Computed values

Within DFT-LDA, a neutral C interstitial defect (C_i) in AlGaZnSc [#47] (32-atom simulation cell) is found to have a density of states within about 0.4 eV of the Fermi level of 0.318 states/eV per atom.
Ru-site Mn (Mn_Ru) in ruthenium triiodide (RuI3) [#193] (1 out of 6) was studied in r2SCAN+rVV10 (remark: doubtful: the cells may be in different spin or electronic states, so their differences needn't come from the stated change), where its density of states within about 0.4 eV of the Fermi level equals 0.632 states/eV per atom.
Within DFT-LDA, Rh2RuTa [#123] is found to have a density of states within about 0.4 eV of the Fermi level of 0.788 states/eV per atom.
Within HISS, a neutral Cu vacancy in LaCu4P3 [P4/mmm] (32-atom cell) is found to have a density of states within about 0.4 eV of the Fermi level of 0.283 states/eV per atom.
CuNiCo4 [#146] was studied in HISS, where its density of states within about 0.4 eV of the Fermi level equals 0.313 states/eV per atom, its spin polarisation near the Fermi level equals -29.28 % and its largest spin moment on one atom equals 1.993 μB.
A neutral vacancy on the Au sublattice (V_Au) in Cu4AuHf [#216] (24-atom simulation cell) was studied in r²SCAN, where its density of states within about 0.4 eV of the Fermi level equals 0.439 states/eV per atom.
Within GGA-PBEsol, Fe2CaBaO6 [#123] is found to have a density of states within about 0.4 eV of the Fermi level of 0.247 states/eV per atom, a spin polarisation near the Fermi level of -33.77 % and a largest spin moment on one atom of 2.668 μB.
Within HSE12s, pentatitanium trisilicide (Ti5Si3) [#140] is found to have a density of states within about 0.4 eV of the Fermi level of 0.804 states/eV per atom.
ZnYIn [#189] was studied in GGA-PBEsol, where its density of states within about 0.4 eV of the Fermi level equals 0.468 states/eV per atom.
Ga-site Si (Si_Ga) (4-fold site) in Al4Ga3AgCa2 [#21] (1 out of 9) was studied in r²SCAN, where its density of states within about 0.4 eV of the Fermi level equals 0.240 states/eV per atom.
MoW2NbS8 [#1] was studied in r2SCAN+rVV10, where its density of states within about 0.4 eV of the Fermi level equals 0.269 states/eV per atom.
A neutral vacancy on the N sublattice (V_N) (site 1 of 3) in TiHf5N5 [#12] (33-atom simulation cell) was studied in GGA-PBEsol, where its density of states within about 0.4 eV of the Fermi level equals 0.408 states/eV per atom.
As-site Ge (Ge_As) (8-fold site) in Ti4Zr3As4 [#71] (25% Ge doping) was studied in BEEF-vdW, where its density of states within about 0.4 eV of the Fermi level equals 0.763 states/eV per atom.
A neutral vacancy on the Zr sublattice (V_Zr) (next to 1 N) in Nb2Zr2CN [#99] (24-atom simulation cell) was studied in BEEF-vdW, where its density of states within about 0.4 eV of the Fermi level equals 0.777 states/eV per atom.
Within r²SCAN, Ni-site Si (Si_Ni) in Cu3Au-type Ni3Pt (1 out of 24) is found to have a density of states within about 0.4 eV of the Fermi level of 1.091 states/eV per atom, a spin polarisation near the Fermi level of -69.98 % and a largest spin moment on one atom of 0.920 μB.
FeBaO3 [#221] was studied in WC, where its density of states within about 0.4 eV of the Fermi level equals 0.243 states/eV per atom, its spin polarisation near the Fermi level equals -21.25 % and its largest spin moment on one atom equals 2.699 μB.
Within GGA-PBEsol, Al-site Sn (Sn_Al) in AlPd2ScSr [#119] (1 out of 5) is found to have a density of states within about 0.4 eV of the Fermi level of 0.709 states/eV per atom.
Within OFR2, Y6PAs5 [#12] is found to have a density of states within about 0.4 eV of the Fermi level of 0.094 states/eV per atom.
Bi4La3Ca [#221] was studied in GGA-PBEsol, where its density of states within about 0.4 eV of the Fermi level equals 0.707 states/eV per atom.
Within N12, Hf substituting for Zr in Zr2PdNi3In2 [P-4m2] (1 in 8) is found to have a density of states within about 0.4 eV of the Fermi level of 0.701 states/eV per atom.
Zr-site Ti (Ti_Zr) in RuV3Zr2 [#194] (1 out of 12) was studied in HSE, where its density of states within about 0.4 eV of the Fermi level equals 0.657 states/eV per atom.
Within GGA-PBEsol, Ag substituting for Ir (site 2 of 2) in Mg2Ir3Zn3 [Amm2] (1 in 9) is found to have a density of states within about 0.4 eV of the Fermi level of 0.392 states/eV per atom.
Within DFT-LDA, LaGaAl [P63/mmc] is found to have a density of states within about 0.4 eV of the Fermi level of 0.671 states/eV per atom.
Within r2SCAN+rVV10, a neutral Y-on-Mg antisite defect (Y_Mg) in AgYMg2 [#63] (32-atom simulation cell) is found to have a density of states within about 0.4 eV of the Fermi level of 0.623 states/eV per atom.